electron-induced dipolar dissociation of gaseous Re(O)H into H⁻ and ReO⁺ by B2GP-PLYP-D3(BJ)//ωB97X-D3(BJ) (remark: not checked against measurements; a ground state's spin is unsure) -> thermochemical threshold at 0 K 11.51 eV
Co/Si-terminated CoSi(100) with adsorbed CH3CH2CH2CH3 by detailed balance with unit sticking on r2SCAN+rVV10//rev-vdW-DF2 (remark: the same calculation in rev-vdW-DF2 missed its lab check on binding energies; the slab's lower magnetic state isn't used) -> log10 of the desorption rate constant in s⁻¹ at 200 °C 9.3, log10 of the desorption rate constant in s⁻¹ at 300 °C 10.4, log10 of the desorption rate constant in s⁻¹ at 400 °C 11.1
clean Cu(111), ordered monolayer of the thiol C11H24OS (R-SH → RS* + ½ H2, R = 11-hydroxyundecyl), packing density 4.55 molecules/nm², 1 per supercell by rev-vdW-DF2 (remark: this kind of calculation missed its lab check; without the metal adatoms that real thiolates bind; such changes were mostly too negative) -> work-function modification Δϕ due to the coating -0.79 eV
fifth transition state in the aqueous cleavage of the Si-H bond of Si(SiH3)(NH2)(OH)-H (a cluster model of silicon with nitrogen) by F⁻, 3 further explicit waters, etchant at 1 mol/L, associative path; at this point: H transfer by B3LYP-D4/C-PCM -> interatomic distance r(Si-H) for the bond to the departing group 3.516 Å, abs(ν_imag) 1057 cm-1
gaseous SiClBr3, name: tribromochlorosilane by ωB97X-D3(BJ) -> Si–Cl distance 2.022 Å, central atom–ligand distance d(Si–Br) 2.180 Å, Br–Si–Br valence angle 110 °, angle Br-Si-Cl 109 °
titanium (space group No. 194), vacancy-assisted Co migration, on the Ti sublattice, in a pair with one Ti vacancy by optB86b-vdW on r2SCAN geometries (remark: the same calculation in r2SCAN missed its lab check on differences between solutes; a lower path may be missing) -> intrinsic diffusion activation energy (equilibrium vacancies) 2.76 eV, activation energy for diffusion with a frozen-in vacancy concentration 0.58 eV
Si32C16O48H32 supercell representing OSG (SiCOH) with one CH2 bridge per three oxygen bridges, one He atom, in the ring of 7 Si, 1 C and 6 O forming one cell's limiting constriction, whose centre lies 2.03 Å from the nearest atom of the undistorted network, shortest contact 2.25 Å for He···O by r2SCAN+rVV10 (remark: not checked against measurements; the glass is a bond-switching model) -> permeation activation energy E_P (maximum along the most favorable pathway through the glass, measured from the free gas) 0.34 eV, overall diffusion barrier along the optimal minimum-energy path (MEP) through the glass, referenced to the lowest-energy site 0.38 eV, ZPE correction to the permeation barrier 0.05 eV
amorphous WO3 with 4.1 × 10¹⁴ OH/cm² (model of W native oxide), H2O adsorbed on a full inhibitor layer of acetic acid (bound by AcOH + OH* → C2H3O2* + H2O; 3.4 per nm²), 1.46 nm² supercell by r2SCAN+rVV10 (remark: one patch of a glass that a learned potential made) -> nearest-neighbor distance from the molecule's O to surface W 2.27 Å, nearest-neighbor distance from the molecule's H to surface O 1.79 Å, Q_Bader(adsorbate) 0.06 e
the gas-phase ion-pair formation e⁻ + Hguan → CH3CHNHC(N(CH3)2)NCH(CH3)2⁺ + CH3⁻ + e⁻, parent molecule: N,N'-diisopropyl-N'',N''-dimethylguanidine by r2SCAN-D4//ωB97X-D3(BJ) (remark: not checked against measurements) -> thermochemical threshold at 0 K 8.84 eV
amorphous SiO2 with 4.1 OH per nm², reaction [C2H3O2]* + Zr(NMe2)4 → NMe2* + [C2H3O2]Zr(NMe2)3 (Zr(NMe2)4 = tetrakis(dimethylamido)zirconium) at a full inhibitor layer of acetic acid (bound by AcOH + OH* → C2H3O2* + H2O; 3.4 per nm²), less one molecule per cell,, 1.45 nm² cell by HSE06-D3(BJ)//r2SCAN+rVV10 (remark: not checked against measurements; one patch of a glass that a learned potential made; the slab has a lower form) -> ΔE, separated reactants → adsorbed products -0.83 eV, reaction energy to the fully separated products, referenced to the separated reactants -0.65 eV
bare Pt(111), reaction Hacac → C5H7O2* + H* (by C-H scission, with further changes of bonds; Hacac = acetylacetone (enol)), 1.07 nm² cell, gas at 10 Pa by transition-state theory on optB88-vdW//r2SCAN+rVV10 (remark: r2SCAN+rVV10 missed its lab check on sticking probabilities; assumes that the H is carried off; its electronic state is in doubt; other bonds change too; with estimated vibrations) -> log₁₀ of the net reaction rate per surface site (s⁻¹) at 150 °C, side reactions ignored 2.9, log₁₀ of the net reaction rate per surface site (s⁻¹) at 250 °C, side reactions ignored 2.1, log₁₀ of the net reaction rate per surface site (s⁻¹) at 350 °C, side reactions ignored 1.5, log₁₀ of the net reaction rate per surface site (s⁻¹) at 450 °C, side reactions ignored 1.2
gaseous CMe4, name: neopentane by r2SCAN-D4//ωB97X-D3(BJ) -> AIE 9.60 eV
fluorine-terminated m-HfO2(001) with a bridging F density of 7.6 nm⁻², Hf atom (bonded to 4 Cl, and to O and F of the surface) of intact adsorbed HfCl4, surface coverage 0.95 nm⁻² by r2SCAN ΔSCF on r2SCAN+rVV10 geometries (remark: its lab check passed, but had no case like this; one of several forms of this termination; the surface is metastable, as it has a lower form; its calibration, in a metal, may not carry over; less sure for a transition metal in a compound) -> BE(Hf 4f7/2) relative to E_vac of the surface prior to adsorption (single-line experimental calibration) 23.04 eV
antipolar o-Hf0.5Zr0.5O2 (Pbca) with 3.12% of cation sites occupied by Y and 3.12% by Ta, 0 GPa, Hf15Zr15YTaO64 quasirandom supercell, single configuration by HSE06 on r2SCAN+rVV10 geometries (remark: not checked against measurements) -> highest occupied energy level vs. that of the polar Pca2_1 polymorph, aligned on the anions -0.13 eV, E_CBM − E_CBM(polar Pca21 phase), aligned at the anions -0.10 eV
α-aluminum(III) oxide, C on the O site (CO), charge +3, spin 1/2, about C1 symmetry, nucleus: Al with 5 O at 1.76 to 2.07 Å and 1 C at 2.16 Å, 2.16 Å from the atom with the most spin by DD-PBE0 on HSE06 geometries -> net spin within the atom's Voronoi cell 0.038 electrons
amorphous In-Ga-Zn oxide (In:Ga:Zn = 1:4:1), H atom (neighbours Ga at 1.62 Å (which has 3 O), Ga at 2.15 Å (2 O); nearest O at 2.58 and 2.76 Å) at an O vacancy holding one H (charge -1; as H on metal; the missing O was bonded to 3 Ga; nearest metals Ga at 1.8 Å, Ga at 2.2 Å, Ga at 2.4 Å, Ga at 2.8 Å and Zn at 3.2 Å) by DFT (r2SCAN) (remark: such values missed their lab check, which had only other elements; a learned potential made the glass; it may ionize in a larger cell; metals trap two of the electrons, and in HSE06 such forms are almost never as stable as charge +1) -> C_Q(²H) 0.059 MHz, EFG tensor asymmetry 0.27
gas-phase dissociation Te(OMe) → Te + OCH3 by B2GP-PLYP-D3(BJ)//ωB97X-D3(BJ) (remark: not checked against measurements) -> D_0 2.12 eV
amorphous In-Zn-O with In:Zn = 1:5, O atom (bonded to 4 Zn; 2.96 Å from the defect) at an O vacancy holding two H (charge 0; as two H on metals; the missing O was bonded to 1 In and 3 Zn; nearest metals Zn at 2.0 Å, Zn at 2.1 Å, In at 2.4 Å, Zn at 2.6 Å and Zn at 2.6 Å) by LAK on r2SCAN geometries (remark: such values missed their lab check; a learned potential made the glass) -> ¹⁷O C_Q 2.22 MHz
surface reaction CCN_ads → CN_ads + C_ads over Ru(0001) by optB88-vdW//rev-vdW-DF2 (remark: not checked against measurements) -> surface reaction energy ΔE, each adsorbate in its own cell -0.58 eV
gas-phase dissociation FeCpCl → FeCp + Cl by ωB97M-V//ωB97X-D3(BJ) (remark: not checked against measurements; a ground state's spin is unsure) -> D_0 4.91 eV
Al/Ni-terminated NiAl(110) with adsorbed NH by rev-vdW-DF2 -> shortest N–Al bond length between adsorbate and surface 1.89 Å, shortest N–Ni bond length between adsorbate and surface 1.98 Å, N–H bond length in the adsorbate 1.02 Å
amorphous SiO2 with one OH group to six Si (modelled as Si36O75H6), reaction Si-O + H2 → Si-H + H-O of one molecule with one Si-O bond, at one 1.63 Å bond picked for a low transition state, with the attacked Si bonded to 4 O, and the leaving O to 2 Si at an angle of 138° to the bond by transition-state theory on r2SCAN+rVV10 (remark: not checked against measurements; the glass is a bond-switching model; may be several orders of magnitude too high; no tunnelling or back reaction) -> log₁₀ of the elementary-step rate constant in s⁻¹ once the molecule has reached the bond, at 25 °C -26.3, log10(r/s⁻¹) for the per-bond rate r at 25 °C and an equilibrium gas pressure of 1 bar -28.7
indium gallium zinc oxide (space group No. 10), Zn on the Ga site next to Zn on the Ga site (ZnGa–ZnGa), ordered cations, ground-state configuration in each charge state by DD-r2SCAN (remark: not checked against measurements) -> relaxation volume in charge state -1 with the Fermi level at the valence band maximum 5.9 Å^3, relaxation volume ΔV_rel of the -1 charge state, Fermi energy at the conduction band edge 2.3 Å^3
cyclo[C(CCH3)CCHCHCH] adsorbed on Si-terminated CoSi2(111) by rev-vdW-DF2 (remark: this method missed its lab check) -> formation energy w.r.t. CH4(g) + H2(g) 7.63 eV